First-principles data

According to r²SCAN+rVV10, TiGaAuS₄ in P2₁/c, No. 14 has an average volume per atom of 21.1 Å3/atom.
At the DFT (r2SCAN) level, FeK₄Te₃ in Cc, No. 9 shows a density ρ of 3.09 g/cm^3, an energy above the lowest-energy combination of other phases of 71 meV atom⁻¹ and a cohesive energy Ec of 2.78 eV/atom.
At the DFT (r2SCAN) level, CuLaBa₃As₄ in P2₁/c, No. 14 shows a density ρ of 5.30 g/cm^3, an energy above the lowest-energy combination of other phases of 66 meV atom⁻¹ and a cohesive energy Ec of 4.05 eV/atom.
According to DFT (r2SCAN), Sn₂RhRu₃Fe₂ in P4̄m2, No. 115 has a density ρ of 10.56 g/cm^3, an energy above the lowest-energy combination of other phases of -11 meV atom⁻¹, a cohesive energy Ec of 5.22 eV/atom and a total density of states (TDOS) at EF of 0.20 per eV per atom.